Simulation summary

- Al5 Sb1 Si2 Te4 [C2/m], element: Te: r2SCAN+D4 energy of a vacancy of Te in a face 3.27 eV
- ThTe2 [P-3m1], element: Te: r2SCAN+D4 energy of a vacancy of Te in a face 4.11 eV